MgIrZn2 (space group I4/mmm), (100) surface, 3.8 Å film by HISS+SOC (remark: doubtful: it includes the strain energy of another functional's geometry) => surface energy 1.18 J/m2
U2Fe2Sn (space group P4/mbm), (100) surface, 3.6 Å film by SOGGA (remark: doubtful: it includes the strain energy of another functional's geometry) => surface energy 2.11 J/m2
La2PtPd (space group R-3m), (11-20) surface plane, film thickness 4.2 Å by PBEsol => surface energy 1.02 J/m2
SrNi2P2 (space group I4/mmm), (1 0 0) surface plane, film thickness 15.6 Å by r²SCAN-L (remark: doubtful: it includes the strain energy of another functional's geometry) => surface energy 1.02 J/m2
Na2Li2SrP2 (space group R-3m), (11-20) surface plane, film thickness 8.8 Å by SCAN+rVV10 (remark: doubtful: it includes the strain energy of another functional's geometry) => surface energy 0.81 J/m2
TaCo5 (space group Cmmm), (100) surface, 7.1 Å film by PBEsol => surface energy 3.14 J/m2
KScS2 (space group R-3m), (11-20) surface plane, film thickness 3.8 Å by HSE06 => surface energy 0.38 J/m2
HfRhPdSn (space group F-43m), (110) surface, 6.9 Å film by HSE03 (remark: doubtful: it includes the strain energy of another functional's geometry) => surface energy 1.37 J/m2
W2IrPt (space group P4/mmm), (110) surface, 5.8 Å film by HSE06 (remark: doubtful: it includes the strain energy of another functional's geometry) => surface energy 3.55 J/m2
La3Ir2PtSn3 (space group P-62m), (10-10) surface plane, film thickness 6.5 Å by PBEsol => surface energy 1.21 J/m2
Mg2Zn2Se3Te (space group Cm), (0 1 0) surface plane, film thickness 8.3 Å by PBEsol => surface energy 0.40 J/m2
MnFe7 (space group Cmmm), (1 0 0) surface plane, film thickness 5.6 Å by MEAM (force field) => surface energy 2.37 J/m2